| formula | symmetry | case | functional | remark | result |
|---|---|---|---|---|---|
| first transition state in the aqueous cleavage of the Si-O bond of Si(OH)F2-OSi(OH)3 (a cluster model of SiO2) by HF2⁻ with NH4⁺ | - | 3 further explicit waters, etchant at 1 mol/L, its parts already together, associative path; at this point: Si-F forms | B3LYP-D4/C-PCM | - | Si-O distance (bond to the leaving group) 1.606 Å; magnitude of the imaginary frequency 207 cm-1; Si-F distance (forming bond) 2.245 Å; angle between the forming bond and the bond to the leaving group 84 degrees |
| Ga2O3 (amorphous) | - | one H2 molecule, at one cell's lowest site, centred 2.41 Å from the nearest atom of the undisturbed glass, closest contact H to O 2.16 Å | PBE0-D3(BJ) on r²SCAN+rVV10 geometries | not checked against measurements; a learned potential made the glass; for the intact gas, which may also react with the glass | solution energy (from the free gas, negative if bound) 0.04 eV |
| gas-phase ion-pair formation e⁻ + GaMe3(PMe3) → GaMe2(PMe3)⁺ + CH3⁻ + e⁻ | - | - | ωB97M-V//ωB97X-D3(BJ) | not checked against measurements | thermochemical threshold energy at 0 K 7.83 eV |
| amorphous In-Ga oxide (In:Ga = 1:1) | - | O atom (bonded to 3 In; 2.45 Å from the defect) at an O vacancy (charge 0; the missing O was bonded to 3 In and 1 Ga; nearest metals Ga at 1.7 Å, In at 2.0 Å, In at 2.5 Å, In at 2.7 Å and In at 3.2 Å) | HSE06 on r²SCAN geometries | such values missed their lab check; a learned potential made the glass; it may ionize in a larger cell | quadrupole coupling C_Q of ¹⁷O 5.10 MHz |
| adsorbed Ti(NH3)Cl4 on N/Ti-terminated TiN(100) | - | - | rev-vdW-DF2 | - | net Bader charge on the adsorbate -0.88 e; work function change on adsorption (one adsorbate per 1.07 nm²) 0.10 eV; highest harmonic wavenumber of the adsorbate 3472 cm-1 |
| SrCu2Ga intermetallic | R-3m | r2SCAN structure | PBEsol + Boltzmann transport with a constant relaxation time | the same calculation in r2SCAN missed its lab check on Hall coefficients for a constant mean free path; the mean Hall coefficient's sign depends on the scattering that is assumed; so anisotropic that a polycrystal's value can lie far from the mean | ordinary weak-field Hall coefficient at 295 K (negative if electron-like) (field along a) 0.175 ×10⁻¹⁰ m³/C; ordinary weak-field Hall coefficient at 295 K (negative if electron-like) (field along c) 1.38 ×10⁻¹⁰ m³/C; ordinary weak-field Hall coefficient at 295 K (negative if electron-like) (averaged over directions) 0.578 ×10⁻¹⁰ m³/C |
| ZnO (wurtzite), Li content 16.7% and Al content 16.7% of cation sites | - | stress-free, one quasi-random Zn32Li8Al8O48 cell | DFT-r2SCAN | the same calculation in r2SCAN+rVV10 missed its lab check | optical permittivity perpendicular to c 3.67; optical permittivity along c 3.75 |
| one Fe adatom on free-standing graphene with an alternating N,O rim-substituted divacancy (4 substituted sites) | - | - | r²SCAN+rVV10 | not checked against measurements; the atom falls into the opening, which then holds it; leaving the opening costs more | barrier to pass through the sheet from where it lands 0.00 eV |
| a-In-Zn-O (cation ratio In:Zn = 1:2) | - | O atom (bonded to 1 In and 3 Zn; 3.10 Å from the defect) at an O vacancy holding two H (charge 0; as two H on metals; the missing O was bonded to 2 In and 2 Zn; nearest metals Zn at 1.9 Å, In at 2.1 Å, In at 2.2 Å, Zn at 3.0 Å and Zn at 3.3 Å) | DFT-r2SCAN | such values missed their lab check; a learned potential made the glass | quadrupole coupling C_Q of ¹⁷O 2.10 MHz; field-gradient asymmetry η 0.33 |
| diamond cubic Si | - | Ga_Si-C_i, net spin 0 μB at charge +1 and 1 μB at charge 0, in a metastable form at charge +1 | HISS | one charge would lose its carrier to a band; such values missed their lab check | relaxation energy (charge +1, from the geometry of charge 0) 0.06 eV; Huang Rhys factor (charge +1, from the geometry of charge 0) 2.3; effective phonon energy (charge +1, along the +1/0 configuration coordinate) 27 meV; relaxation energy (charge 0, from the geometry of charge +1) 0.07 eV; Huang Rhys factor (charge 0, from the geometry of charge +1) 2.3; effective phonon energy (charge 0, along the +1/0 configuration coordinate) 28 meV |
| isolated slab with 8 metal-atom layers built from bulk ferroelectric Pca21 HfO2 in the (101) orientation | - | polar axis c, at +1.5% biaxial strain, bare | LDA on r²SCAN+rVV10 geometries | not checked against measurements; includes the effect of the field from its faces' net charge; it may have no barrier to the lower form; only metastable | excess energy per surface area (mean of both faces, relative to the equally strained crystal) 2.086 J/m²; energy relative to the bulk monoclinic (P21/c) phase without strain 694.0 meV per cation |
| the aqueous cleavage of the Ge-Ge bond of Ge(GeH3)(OH)2-GeH3 (a cluster model of germanium) by HCl | - | 3 further explicit waters, etchant at 1 mol/L, its parts already together, direct path with no adduct | ωB97M-V/SMD//B3LYP-D4 | this method missed its lab check; ωB97M-V's barriers for Ge and SiGe are far above those from measured etch rates | Gibbs energy barrier at 25 °C (largest rise from the reactants or any minimum reached first, even off the path) 129.3 kJ/mol; log10 of the Eyring rate per bond in s⁻¹ (25 °C, 1 mol/L of preassociated etchant) -9.9 |
| 4H-SiC | - | point defect Be_C, 4H polytype, quasi-cubic (k) C site, charge -2 | DFT-PBEsol | - | distance from Be to Si (the 3 nearest Si) 1.94 Å; stretching force constant between Be and Si (the 3 nearest Si) 14.5 eV/Å²; distance from Be to Si (the 4th nearest Si) 1.95 Å; stretching force constant between Be and Si (the 4th nearest Si) 13.7 eV/Å² |
| silicon–calcium neutral-atom pair in isolation | - | lowest electronic state found, spin-unrestricted | scalar-relativistic r²SCAN | spin-contaminated, so the true ground state's may differ | net number of unpaired spins (2.2 Å apart) 2; net number of unpaired spins (2.4 Å apart) 2 |
| solid Zr(C9H20N3)2Cl2 (C9H20N3 has SMILES CCN=C([N-]C(C)(C)C)N(C)C) | - | molecular crystal, space group P21/c, 4 formula units per primitive cell, an ordered model of a disordered crystal | r²SCAN-D4//rev-vdW-DF2 | the same calculation in rev-vdW-DF2 missed its lab check on differences between like compounds | static sublimation energy (no vibrations) 142.6 kJ/mol; sublimation enthalpy at 298 K (estimated as the static energy minus 2RT) 137.7 kJ/mol; D4 dispersion part of the static sublimation energy 86.2 kJ/mol |
| bare Cu(111) surface | - | reaction Hf(NMe2)4 → C8H23HfN4* + H* (by C-H scission; Hf(NMe2)4 = tetrakis(dimethylamido)hafnium) at a full inhibitor layer of benzenethiol (bound by PhSH → C6H5S* + ½ H2; 5.4 per nm²), less one molecule per cell,, 1.48 nm² cell | r²SCAN+rVV10 | not checked against measurements; a higher saddle may lie on the way; a surface atom is drawn up, over an unknown barrier; an unconfirmed saddle; the inhibitors move aside, over an unknown barrier | transition-state energy (relative to the separated reactants) 2.15 eV; activation barrier (from the adsorbed state) 2.82 eV |
| amorphous Si3N4 surface with 4.3 NH2 nm⁻² and 4.3 NH nm⁻² | - | triethylaluminium adsorbed, 1.16 nm² cell | transition-state theory on optB88-vdW//r²SCAN+rVV10 | not checked against measurements; one patch of a glass that a learned potential made; the slab has a lower form | Arrhenius activation energy of molecular desorption (250 °C) 1.77 eV; log10 of the rate constant of molecular desorption in s⁻¹ (150 °C) -1.5; log10 of the rate constant of molecular desorption in s⁻¹ (250 °C) 2.5; log10 of the rate constant of molecular desorption in s⁻¹ (350 °C) 5.2; log10 of the rate constant of molecular desorption in s⁻¹ (450 °C) 7.2 |
| Y,Ge-codoped polar orthorhombic (Pca2_1) HfO2 with Y on 12.5% and Ge on 6.25% of the cation sites and compensating vacancies on 3.12% of the O sites | - | stress-free, one quasi-random Hf26Y4Ge2O62 cell, lowest unconstrained path found for polarization reversal in 32 formula units | HSE06 on r²SCAN+rVV10 geometries | not checked against measurements | switching barrier 22.6 meV per formula unit |
| a-SiO2 with a surface OH coverage of 4.1 per nm² | - | reaction O-H* + Ru(dmpd)2 → O-Ru(dmpd)* + Hdmpd (Ru(dmpd)2 = bis(2,4-dimethylpentadienyl)ruthenium) at a full inhibitor layer of bis(dimethylamino)dimethylsilane (bound by SiMe2(NMe2)2 + H* → SiC4H12N* + C2H7N; 2.1 per nm²), 1.45 nm² cell, gas at 10 Pa | transition-state theory on HSE06-D3(BJ)//r²SCAN+rVV10 | not checked against measurements; from a constrained structure, not a true saddle; one patch of a glass that a learned potential made; the separated products may be too high; the slab has a lower form; with estimated vibrations | log10 of the net rate per site in s⁻¹, ignoring competing reactions (150 °C) -15.9; log10 of the net rate per site in s⁻¹, ignoring competing reactions (250 °C) -13.1; log10 of the net rate per site in s⁻¹, ignoring competing reactions (350 °C) -11.3 |
| amorphous InGaZnO4 generated with a cooling rate of 270 K/ps | - | Ga atom (bonded to 4 O; 3.60 Å from the defect) at interstitial H (charge +1; as a hydroxyl; nearest metals Ga at 2.3 Å, Zn at 2.5 Å, Zn at 2.7 Å, In at 2.8 Å and In at 3.5 Å) | HSE06 on r²SCAN geometries | such values missed their lab check; a learned potential made the glass; includes a lasting rearrangement of the glass | quadrupole coupling C_Q of ⁷¹Ga 8.8 MHz |
| reaction AlCpI2* → AlI2* + (Cp)* on Al/Sc-terminated Al3Sc(111) | - | - | optB88-vdW//rev-vdW-DF2 | the same calculation in rev-vdW-DF2 missed its lab check | activation barrier from the adsorbed reactant 0.23 eV; energy of the transition state relative to the gas-phase reactant -2.30 eV |
| decomposition SiClCH3* → SiCH3* + Cl* over Si-terminated IrSi(011), indexed with b < a < c | - | - | rev-vdW-DF2 | - | Si-Cl distance in the transition state (breaking bond) 3.44 Å; magnitude of the transition state's imaginary frequency (rigid slab) 102 cm-1; net Bader charge on the adsorbate in the transition state 0.46 e; zero-point correction to the forward barrier -0.02 eV |
| perovskite CaHfO3 | - | (001) film at +2% biaxial strain, space group P21/m | HSE06 on r²SCAN+rVV10 geometries | not checked against measurements | calculated band gap 6.10 eV |
| amorphous Al2O3 surface at a coverage of 7.2 OH per nm² | - | C atom (in C2H4O; bonded to 3 H and C) of reacted MeCHO (bonded to the surface, from which H2O came loose), coverage 0.90 per nm² | HSE06 ΔSCF on r²SCAN+rVV10 geometries | not checked against measurements; one small patch, and a learned potential made the glass; the surface is metastable, as it has a lower form; other products may be lower | core-level C 1s binding-energy shift (relative to C bonded to 3 H and C in gaseous MeCHO) -1.65 eV |